First-principles data

We ran HISS on an N vacancy with added F near the interface of SiO2 on the polar faces of GaN (3.9 Å into the GaN from interface 1, the Ga face, (0001), of GaN against SiO2) (remark: one site in one model; a metastable level in HSE06; the same calculation in HSE06 missed its lab check) and found that its ε(+2/+1) − E_VBM, GaN is 3.22 eV and its ε(+1/0) − E_VBM, GaN is 2.72 eV.
When C-on-Ga substitution close to the Al2O3/GaN(0001) heterointerface (3.3 Å into the GaN from interface 1, the Ga face, (0001), of GaN against Al2O3) is calculated with TASK (remark: one site in one model; the same calculation in HSE06 missed its lab check), the ε(+1/-1) − E_VBM, GaN is 2.86 eV.